DFT results

Within r²SCAN, ZnGa2STeSe2 (P1) is found to have a static k value of 10.1.
Within HSE06, antiperovskite K$_{3}$OI is found to have a formation energy per atom of -1.31 eV atom⁻¹.